[LAK on r²SCAN geometries] amorphous oxide with a metal composition of In:Ga:Zn = 2:1:1, Ga atom (bonded to 5 O; 2.85 Å from the defect) at an O vacancy (charge +2; the missing O was bonded to 2 In and 2 Zn; nearest metals Zn at 2.2 Å, Zn at 2.4 Å, In at 2.5 Å, In at 2.7 Å and Ga at 2.9 Å) (remark: such values missed their lab check; a learned potential made the glass; includes a lasting rearrangement of the glass; the sign means little, as η is near 1): gallium-71 quadrupolar coupling C_Q = 10.1 MHz